{"formula": "hollandite-type manganese dioxide", "case": "start: r²SCAN", "xc": "DFT (r2SCAN)", "starting DFT (r2SCAN) gap for G0W0 [eV]": 1.42}
{"formula": "Ba1 F6 Ni2", "sg": "Fm-3m, no. 225", "case": "start: r²SCAN", "xc": "DFT (r2SCAN)", "starting DFT (r2SCAN) gap for G0W0 [eV]": 3.26}
{"formula": "Ba2 Cr1 O6 Ru1", "sg": "Fm-3m, no. 225", "case": "start: r²SCAN", "xc": "DFT (r2SCAN)", "starting DFT (r2SCAN) gap for G0W0 [eV]": 0.94}
{"formula": "NiMn2O4", "sg": "Imma", "case": "start: r²SCAN", "xc": "DFT (r2SCAN)", "starting DFT (r2SCAN) gap for G0W0 [eV]": 0.48}